DFT results

At the DFT (r2SCAN) level, Ba$_{2}$TiPbO$_{6}$ (P4/mmm) shows a volume of 14 Å^3/atom.